Simulation summary

| crystal | system | method | remark | thermodynamic transition level ε(+3/+2) relative to the valence band maximum of amorphous InGaZnO₄ [eV] |
|---|---|---|---|---|
| an O vacancy with added S near the interface of amorphous SiO2 on amorphous InGaZnO4 | 0.8 Å into the amorphous InGaZnO4 from interface 1 | TASK | one site in one model; a metastable level in HSE06; the glass itself may hold the carrier; includes a wider rearrangement of the stack; the same calculation in HSE06 missed its lab check | 0.74 |